Simulation summary

Task: estimate the transition-state theory on optB88-vdW//r2SCAN+rVV10 result for the reaction O-[C5H10F3Si]* + MoO2Cl2 → O-MoO2Cl* + [C5H10F3Si]Cl at a full inhibitor layer of (dimethylamino)dimethyl(3,3,3-trifluoropropyl)silane (bound by SiMe2(C2H4CF3)(NMe2) + H* → SiC5H10F3* + C2H7N; 1.8 per nm²), less one molecule per cell, on amorphous Al2O3 with 7.2 OH per nm² (1.11 nm² cell, gas at 10 Pa) (remark: not checked against measurements; one patch of a glass that a learned potential made; the slab has a lower form; with estimated vibrations).
Answer: log10 of the rate constant of the reaction from the adsorbed state in s⁻¹ (400 °C) 0.7

Q: What does transition-state theory on rev-vdW-DF2//r2SCAN+rVV10 give for the reaction [C6H6N]* + HfCp2Me2 → Me* + [C6H6N]Hf(C5H5)2Me* (HfCp2Me2 = bis(cyclopentadienyl)dimethylhafnium) at a full inhibitor layer of aniline (bound by aniline → C6H6N* + ½ H2; 1.9 per nm²) on bare (0001) face of ruthenium (1.57 nm² surface unit cell, gas-phase pressure of 10 Pa) (remark: not checked against measurements; from a constrained structure, not a true saddle; with estimated vibrations)?
A: The log10 of the rate constant of the reaction from the adsorbed state in s⁻¹ (250 °C) is 10.4.

Task: estimate the transition-state theory on optB88-vdW//r2SCAN+rVV10 result for the reaction Si(OH)(OtBu)3 → Si(OH)(OtBu)2* + OtBu* (Si(OH)(OtBu)3 = tris(tert-butoxy)(hydroxy)silane) at a full inhibitor layer of (dimethylamino)trimethylsilane (bound by SiMe3(NMe2) → SiC5H14N* + ½ H2; 2.0 per nm²), less one molecule per cell, on bare (110) face of tungsten (1.48 nm² surface unit cell, gas-phase pressure of 10 Pa) (remark: not checked against measurements; an unconfirmed saddle; with estimated vibrations).
Answer: log10 of the rate constant of the reaction from the adsorbed state in s⁻¹ (250 °C) -11.1

Task: estimate the transition-state theory on ωB97M-V//r2SCAN+rVV10 result for the reaction Mo(MeCp)(CO)2(NO) → Mo(MeCp)(CO)(NO)* + CO (Mo(MeCp)(CO)2(NO) = dicarbonyl(methylcyclopentadienyl)(nitrosyl)molybdenum) at a full inhibitor layer of bis(dimethylamino)dimethylsilane (bound by SiMe2(NMe2)2 + H* → SiC4H12N* + C2H7N; 2.1 per nm²) on non-crystalline SiO2 with 4.1 surface OH groups per square nanometer (1.45 nm² surface unit cell, gas-phase pressure of 10 Pa) (remark: not checked against measurements; an unconfirmed saddle; one patch of a glass that a learned potential made; the slab has a lower form; with estimated vibrations).
Answer: log10 of the rate constant of the reaction from the adsorbed state in s⁻¹ (250 °C) -5.1